Simulation summary

MoSeCl3 (C2/c)
functional: DFT-HSE06
calculated min. direct gap: 2.69 eV